Simulation summary

At the r2SCAN-D4//ωB97X-D3(BJ) level, dissociative electron attachment to gas-phase Sn(GeH3)Cl3 forming GeH3⁻ and SnCl3 (remark: not checked against measurements) shows a thermochemical threshold at 0 K of 0.89 eV.
At the B2GP-PLYP-D3(BJ)//ωB97X-D3(BJ) level, the gas-phase dissociative electron attachment e⁻ + Rh(allyl)(CO)2 → Rh(CO)2⁻ + allyl (remark: not checked against measurements) shows a thermochemical threshold at 0 K of 0.98 eV.
At the PBE0-D3(BJ)//ωB97X-D3(BJ) level, the gas-phase dissociative electron attachment e⁻ + tBuSH → (CH3)2CSH⁻ + CH3 (parent molecule: tert-butanethiol) (remark: not checked against measurements) shows a thermochemical threshold at 0 K of 2.86 eV.
At the r2SCAN-D4//ωB97X-D3(BJ) level, dissociative ionization of gaseous RhCl(PF3) into Rh(PF3) + Cl⁺ + 2 e⁻ by electron impact (remark: not checked against measurements; a ground state's spin is unsure) shows a thermochemical threshold at 0 K of 16.42 eV.
According to PBE0-D3(BJ)//ωB97X-D3(BJ), the gas-phase dissociative ionization e⁻ + Mo(NtBu)2H2 → Mo(NtBu)H2⁺ + NtBu + 2 e⁻ (remark: not checked against measurements; the double hybrid and the other functionals disagree) has a thermochemical threshold at 0 K of 11.64 eV.
At the PBE0-D3(BJ)//ωB97X-D3(BJ) level, the gas-phase ion-pair formation e⁻ + HfCl3(NHtBu) → HfCl2(NHtBu)⁺ (rearranged) + Cl⁻ + e⁻ (remark: not checked against measurements) shows a thermochemical threshold at 0 K of 8.11 eV.
At the CCSD(T)//ωB97X-D3(BJ) level, the gas-phase ion-pair formation e⁻ + Ti(NEtMe) → Ti⁻ + NEtMe⁺ (rearranged) + e⁻ (remark: not checked against measurements; a ground state's spin is unsure) shows a thermochemical threshold at 0 K of 8.15 eV.
At the CCSD(T)//ωB97X-D3(BJ) level, the gas-phase dissociative ionization e⁻ + ZrHCl3 → ZrHCl2 + Cl⁺ + 2 e⁻ (remark: not checked against measurements) shows a thermochemical threshold at 0 K of 18.00 eV.
At the CCSD(T)//ωB97X-D3(BJ) level, the gas-phase dissociative ionization e⁻ + SiF2(OSiH3) → SiF(OSiH3)⁺ + F + 2 e⁻ (remark: not checked against measurements) shows a thermochemical threshold at 0 K of 14.08 eV.
At the r2SCAN-D4//ωB97X-D3(BJ) level, the gas-phase dissociative electron attachment e⁻ + GaH(OMe)2 → GaH(OMe) + OCH3⁻ (remark: not checked against measurements) shows a thermochemical threshold at 0 K of 2.21 eV.
According to PBE0-D3(BJ)//ωB97X-D3(BJ), the gas-phase dissociative electron attachment e⁻ + GeCl3(OiPr) → GeCl2(OiPr)⁻ + Cl (remark: not checked against measurements) has a thermochemical threshold at 0 K of 0.39 eV.
According to ωB97M-V//ωB97X-D3(BJ), the gas-phase ion-pair formation e⁻ + CF3CH2CH3 → CF3CH2CH2⁺ + H⁻ + e⁻ (parent molecule: 1,1,1-trifluoropropane) (remark: not checked against measurements) has a thermochemical threshold at 0 K of 12.27 eV.